Calculated properties

When scheelite lutetium vanadate is calculated with DD-r2SCANH with spin-orbit coupling, the energy by which the lowest direct gap exceeds the band gap with the DD-r2SCANH functional is 0.00 eV.
When PtAgC (P3) is calculated with r2SCAN meta-GGA, the ΔHf is -0.01 eV per atom.